DFT results

The reaction O-[C4H12NSi]* + Mo(NMe2)4 → O-Mo(NMe2)3* + [C4H12NSi]NMe2 (Mo(NMe2)4 = tetrakis(dimethylamido)molybdenum) at a full inhibitor layer of bis(dimethylamino)dimethylsilane (bound by SiMe2(NMe2)2 + H* → SiC4H12N* + C2H7N; 2.1 per nm²) on amorphous SiO2 with 4.1 OH/nm² (at a gas pressure of 10 Pa, in a 1.45 nm² simulation cell) was studied in transition-state theory on optB88-vdW//r2SCAN+rVV10 (remark: not checked against measurements; from a constrained structure, not a true saddle; its electronic state is in doubt; one patch of a glass that a learned potential made; the slab has a lower form; with estimated vibrations), where its log10 of the net rate per site in s⁻¹, ignoring competing reactions (150 °C) equals -30.1, its log10 of the net rate per site in s⁻¹, ignoring competing reactions (250 °C) equals -25.3 and its log10 of the net rate per site in s⁻¹, ignoring competing reactions (350 °C) equals -22.0.